With r²SCAN with a full core hole, we obtain for an O atom (neighbours Ga at 1.91 Å (which has 5 O), Ga at 2.00 Å (5 O), In at 2.10 Å (5 O)) in amorphous In-Ga-O with In:Ga = 1:2 (undefected host, quenched structure no. 3, broadening width 1 eV, energies corrected to reproduce the experimental peak in ZnO) (remark: such values missed their lab check; a learned potential made the glass) a peak energy of the O K-edge absorption (5th of 5 peaks) of 545.5 eV.